DFT results

Mg₃Al₂O₆ in R3m, No. 160
functional: AK13
computed minimum direct energy gap: 5.648 eV